Calculated properties

Pd6Sb3Y2 (space group P-62m) by MACE-MPA-0 (machine-learned potential) -> shear modulus (Hill average) 17.60 GPa, Young's modulus (Hill average) 49.05 GPa, elastic constant C11 94.07 GPa, elastic constant C12 74.09 GPa, elastic constant C13 58.64 GPa, elastic constant C33 118.2 GPa
inverse Heusler CoFe2Ge, (110) surface, 6.0 Å thick film by PBEsol -> density of states within about 0.2 eV of the Fermi level 0.929 states/eV per atom, spin polarisation near the Fermi level -34.61 %, largest spin moment on one atom 2.734 μB
Ge2IrTi2 (space group P4/mnc) by SOGGA -> theoretical band gap 0.00 eV
CaIn6Pd6 (space group C2/m), Ca_In⁰ defect (6-fold site), 26-atom cell, chemical potentials of the pure elements by BEEF-vdW (remark: doubtful: it includes the strain energy of another functional's geometry) -> defect formation energy 0.15 eV
KBaSb (space group F-43m), (110) surface, 11.5 Å film by HSE06 -> ionization potential 3.31 eV
Ir4Rh5 (space group I4/mmm) by HSE12 -> density of states within about 0.4 eV of the Fermi level 0.745 states/eV per atom
Ti6PtGe2 (space group P-62m) by r2SCAN+SOC (remark: doubtful: it includes the strain energy of another functional's geometry) -> energy of formation -0.67 eV per atom
Al5Co6Ti (space group Cmmm), V_Co⁰ defect (next to 6 Al and 2 Ti), 36-atom supercell by r2SCAN+rVV10 -> density of states within about 0.4 eV of the Fermi level 0.479 states/eV per atom
uranium dibismuthide (UBi2) (space group P4/nmm), (100) surface, 8.8 Å thick film by PBEsol (remark: not the ground state) -> surface energy 0.89 J/m²
Sn7ZnO8 (space group Amm2), Al substituting for Sn (site 2 of 5), 1 in 14 by MACE-MPA-0+D3(BJ) (machine-learned potential) -> substitution energy -2.01 eV
ScPt6Zn (space group P4/mmm), Cd substituting for Zn, 1 in 4 by r2SCAN -> substitution energy 0.59 eV
CsB3H3 (space group Fm-3m), neutral H vacancy, 28-atom cell by WC -> net spin moment of the cell 1 μB, largest spin moment on one atom 0.144 μB
La4PS2Se (space group I-4m2) by r2SCAN -> transverse speed of sound in a polycrystal 2.789 km/s, elastic Debye temperature 308.4 K
Cl2Cs2F4Se (space group I4/m), S_Cl defect, substituted fraction x = 1/8 by r2SCAN -> net spin moment of the cell 1 μB, largest spin moment on one atom 0.277 μB
GaIrZn (space group P-62m), (10-10) surface, 8.2 Å thick film by PBEsol -> work function 4.70 eV
AlAs2B (space group R3m), (11-20) surface, 7.3 Å thick film by LDA (remark: doubtful: it includes the strain energy of another functional's geometry) -> surface energy 0.76 J/m²